DFT results

Y,Nb-codoped polar orthorhombic ZrO2 (Pca2₁) with 6.25% Y and 6.25% Nb on the cation sites, biaxially strained (0%) (001) film, single Zr28Y2Nb2O64 SQS, coherent polarization reversal by exchange of the polar and nonpolar spacer layers by DFT-r2SCAN (remark: the same calculation in r2SCAN+rVV10 missed its lab check; real films switch at far lower fields) -> intrinsic switching field from the maximum slope of the energy path, forward 7.6 MV/cm, intrinsic coercive field from the maximum slope of the switching path, backward 8.4 MV/cm
β-Si3N4 (P63/m), C_N–O_i, charge +2, spin 1/2, on the N site with 3 Si at a mean 1.73 Å, about C1 symmetry, nucleus: N with 3 Si at 1.70 to 1.77 Å, 2.87 Å from the atom with the most spin by r²SCAN on HSE06 geometries -> CQ(¹⁴N) -2.12 MHz, atomic spin population (Voronoi partitioning) 0.037 electrons
monoclinic HfO2 (P21/c), C on O's site, in its lowest form at each charge by DFT-HSE06 (remark: not checked against measurements) -> relaxation volume at charge +3, Fermi level at the top of the valence band -0.1 Å3, relaxation volume of the defect with charge +3, electron chemical potential at the CBM 0.1 Å3
α-Al2O3 (R-3c), v_O–v_O, charge +1, spin 1/2, about Ci symmetry, nucleus: Al with 5 O at 1.84 to 1.95 Å, with the most spin, mean of 2 alike by DFT-HSE06 -> e²qQ/h of ²⁷Al 6.94 MHz, nuclear quadrupole coupling asymmetry η 0.31, atomic spin population (Voronoi partitioning) 0.172 electrons, PAW-sphere s spin population of the atom 0.015 electrons, l = 1 component of the spin population in the atom's PAW sphere 0.025 electrons, Nd↑ − Nd↓ in the atom's PAW sphere 0.008 electrons
SiBr2Cl* → SiBr2* + Cl* on Si-terminated TiSi(210) (b < c < a) by rev-vdW-DF2 -> Cl–Si distance in the transition state, breaking bond 2.85 Å, magnitude of the imaginary vibrational wavenumber at the saddle point, slab kept rigid 103 cm-1, net Bader charge of the adsorbate at the transition state -0.87 e, zero-point vibrational energy correction to the forward reaction barrier -0.01 eV
an isolated pair of neutral C and Ti atoms, lowest electronic state found, relative to the separate atoms by scalar-relativistic Hartree-Fock (remark: not checked against measurements) -> energy relative to the separated atoms at R = 1.4 Å 2.223 eV
interstitial fluorine in amorphous indium gallium zinc oxide (In:Ga:Zn = 1:3:6), fluoride bridging three Zn atoms when the charge is -1, Zn–F bonds 2.00 Å, 2.19 Å and 2.26 Å long, EF at the conduction band bottom, F chemical potential taken from ½F2 by HISS (remark: a learned potential made the glass; not checked against measurements; one site in one model) -> defect formation energy, q = -1 -3.95 eV
the reaction SiI3N(C(CH3)(NCH3))(CH3)* → Me-amd* + SiI3* on Si-terminated CoSi2(111), Me-amd: N,N'-dimethylacetamidinate by r²SCAN+rVV10//rev-vdW-DF2 (remark: the same calculation in rev-vdW-DF2 missed its lab check; a lower, chelated state may have been missed; only an estimate, as no saddle converged) -> Ea from the adsorbed reactant 0.60 eV
amorphous Si28B24N54C8H10 cell representing SiBCN with 8 at.% H, one HF molecule by transition-state theory on rev-vdW-DF2 on r²SCAN+rVV10 geometries (remark: not checked against measurements; the glass is a bond-switching model; may hold only below about 10^-2 Pa; for the intact gas, which may also react with the glass; may be too low, as a cell with no path isn't counted; uncertain by an order of magnitude or more; a real film may be far more permeable; in some cells the gas reacts beyond the saddle) -> base-10 logarithm of the dilute-gas permeability P in mol/(m s Pa) at 25 °C, median across 3 cells -14.0
bilayer of a-Al2O3 on top of a-In3GaZn2O8, O atom (bonded to 1 H at 0.98 Å, 1 Zn at 1.95 Å and 1 In at 2.15 Å; bonded to the added H; 1.5 Å into the amorphous In3GaZn2O8 from the interface) at an O vacancy with added 2 H (charge +3; spin moment 1 μB; 1.9 Å into the amorphous In3GaZn2O8 from the interface) in a stack by HSE06 ΔSCF (remark: atoms' shifts narrowly missed their lab check; one small model of the interface; the mean of any spin-split line; includes a wider rearrangement of the stack; the passivant doesn't stay bonded at the defect) -> ΔBE(O 1s) vs. the interior mean of defect-free amorphous In3GaZn2O8 1.87 eV
quartz (SiO2) (P3221), Se_O, charge -1, spin 1/2, about C1 symmetry, nucleus: Si with 3 O at 1.67 to 1.69 Å and 1 Se at 2.43 Å, with the most spin by PBEsol on HSE06 geometries (remark: this charge is never the stable one) -> atomic spin population (Voronoi partitioning) 0.417 electrons
amorphous In-Ga oxide (In:Ga = 3:1), In atom (bonded to 6 O; 3.78 Å from the defect) at an O vacancy holding one H (charge -1; as H on metal; the missing O was bonded to 3 In and 1 Ga; nearest metals In at 2.0 Å, Ga at 2.1 Å, In at 2.5 Å, In at 3.3 Å and In at 3.6 Å) by HSE06 on r²SCAN geometries (remark: such values missed their lab check, which had only other elements; a learned potential made the glass; it may ionize in a larger cell; metals trap two of the electrons, and in HSE06 such forms are almost never as stable as charge +1; includes a lasting rearrangement of the glass) -> QCC C_Q for In-115 80 MHz
an isolated pair of neutral H and Rh atoms, lowest electronic state found, relative to the separate atoms by scalar-relativistic r²SCAN (remark: not checked against measurements) -> energy relative to the separated atoms at R = 0.25 Å 591.9 eV, energy relative to the separated atoms at R = 0.3 Å 407.1 eV, energy relative to the separated atoms at R = 0.35 Å 286.9 eV, energy relative to the separated atoms at R = 0.4 Å 204.4 eV, energy relative to the separated atoms at R = 0.45 Å 146.8 eV, energy relative to the separated atoms at R = 0.5 Å 106.2 eV
Ta6Zn7 (R-3m), DFT-r2SCAN optimised crystal structure by DFT-PBEsol -> Sharvin conductance per unit area through the (0001) plane 0.295 ×10¹⁵ S/m², Sharvin conductance per unit area through the (10-10) plane 0.234 ×10¹⁵ S/m², Sharvin conductance per unit area through the (11-20) plane 0.232 ×10¹⁵ S/m², Sharvin conductance per unit area through the (10-11) plane 0.240 ×10¹⁵ S/m²
a-Si:H with 10 at.% H (H12Si108 model), one NH3 molecule, bottleneck in one amorphous cell, ringed by 17 Si atoms, centred 0.81 Å from the closest atom of the unperturbed matrix, shortest contact d(H–H) = 1.64 Å by transition-state theory on r²SCAN+rVV10 (remark: not checked against measurements; a learned potential made the glass; for the intact gas, which may also react with the glass; uncertain by an order of magnitude or more; a real film may be far more permeable) -> log10 permeability coefficient (mol m⁻¹ s⁻¹ Pa⁻¹) for that cell at 200 °C, dilute gas -28.2, log10 permeability coefficient (mol m⁻¹ s⁻¹ Pa⁻¹) for that cell at 400 °C, dilute gas -24.5
amorphous In-Ga-Zn oxide (In:Ga:Zn = 3:1:2), O atom (bonded to 3 In and 1 Ga; 3.26 Å from the defect) at an O vacancy holding one H (charge +1; as H on metal; the missing O was bonded to 2 In, 1 Ga and 1 Zn; nearest metals In at 2.0 Å, In at 2.2 Å, Ga at 2.3 Å, Zn at 2.9 Å and Ga at 3.3 Å) by LAK on r²SCAN geometries (remark: such values missed their lab check; a learned potential made the glass; the sign means little, as η is near 1) -> C_Q (e²qQ/h) of ¹⁷O 3.31 MHz